Simulation summary

## orthorhombic YRu₂Al₁₀ (Cmcm, no. 63)
r²SCAN results
magnetic moment: 0.00 μB/atom

## BiCu7O12 (Im-3)
r2SCAN+U results
ρ_calc: 7.27 g/cm3
E_compound − E_competing phases: 115 meV atom⁻¹

## CdZn2S3 (Cc)
HSE results
V/N: 21.6 Å³/atom

## cubic Tb₂RhIr(331) (Fm-3m, no. 225)
r²SCAN results
WF: 3.39 eV